DFT results

## Cu2BeGeS4 [I-42m], bands: hse06, direction: fastest, kelvin: 300, field: 100, length: 50, screening: 0.0072
ensemble Monte Carlo (on r²SCAN's valleys corrected by HSE06, with an input set by hand) results
remark: with an input chosen by hand
maximum electron drift velocity: 0.83 10⁷ cm/s
E-field to attain 90% of max. electron velocity: 63 kV/cm
electron drift velocity reduction from E_peak to 2E_peak: 5 %
electron drift velocity at 100 kV/cm: 0.82 10⁷ cm/s
average carrier energy for electrons under a 100 kV/cm applied field: 0.103 eV
average electron transit velocity for the first 50 nm traveled in a 100 kV/cm field: 0.84 10⁷ cm/s

## AgZnGaTe3 [C2221], bands: hse06, direction: fastest, kelvin: 300, field: 20, length: 50
ensemble Monte Carlo (on r²SCAN's valleys corrected by HSE06) results
maximum electron drift velocity: 1.30 10⁷ cm/s
E-field to attain 90% of max. electron velocity: 6.5 kV/cm
field strength at which the electron drift velocity vd peaks: 8.6 kV/cm
electron drift velocity reduction from E_peak to 2E_peak: 38 %
electron drift velocity at 20 kV/cm: 0.699 10⁷ cm/s
average carrier energy for electrons under a 20 kV/cm applied field: 0.407 eV

## chalcopyrite CuAlS2, bands: hse06, direction: fastest, kelvin: 300, field: 100, length: 50, height: 0.83
ensemble Monte Carlo (on r²SCAN's valleys corrected by HSE06, with an input set by hand) results
remark: with an input chosen by hand
maximum electron drift velocity: 1.53 10⁷ cm/s
E-field to attain 90% of max. electron velocity: 74 kV/cm
field strength at which the electron drift velocity vd peaks: 110 kV/cm
electron drift velocity reduction from E_peak to 2E_peak: 22 %
electron drift velocity at 100 kV/cm: 1.52 10⁷ cm/s
average carrier energy for electrons under a 100 kV/cm applied field: 0.210 eV

## K2Zn3SnP4 [C222], bands: hse06, direction: fastest, kelvin: 300, field: 100, length: 50
ensemble Monte Carlo (on r²SCAN's valleys corrected by HSE06) results
remark: with imaginary phonons left out, with couplings borrowed from higher states, still rising where the simulation ends
maximum electron drift velocity: 1.34 10⁷ cm/s